Crystal  Theory  Remark  Hopping rate per path along the step edge, at its foot, at 25 °C [s⁻¹]  Hopping rate per path along the step edge, at its foot, at 100 °C [s⁻¹]  Hopping rate per path along the step edge, at its foot, at 250 °C [s⁻¹]  Hopping rate per path along the step edge, at its foot, at 400 °C [s⁻¹]
single Ir atom adsorbed at an A-type, square-microfaceted step of Cu(111)  transition-state theory on PBEsol with r2SCAN+rVV10's prefactor  the same calculation in r2SCAN+rVV10 missed its lab check on barriers; the adatom is metastable, as it's lower once it enters or rearranges the surface  76  10000  2.7e+06  5.9e+07